Calculated properties

We ran HSE06 ΔSCF on r²SCAN geometries on an O atom (neighbours Zn at 1.92 Å (which has 4 O), Zn at 1.96 Å (4 O), In at 2.27 Å (5 O), In at 2.27 Å (6 O); 2.49 Å from the defect) at an O vacancy (charge +2; the missing O was bonded to 2 In and 1 Zn; nearest metals In at 2.2 Å, Zn at 2.5 Å, Ga at 2.9 Å, In at 3.4 Å and Zn at 3.5 Å) in a-InGaZnO4 (cooling rate 3 K/ps) (remark: not checked against measurements; a learned potential made the glass; without the cell's charged background, about 0.2 eV higher per unit of positive charge) and found that its core-level O 1s binding-energy shift (relative to its element's mean in the defect-free film) is 0.38 eV.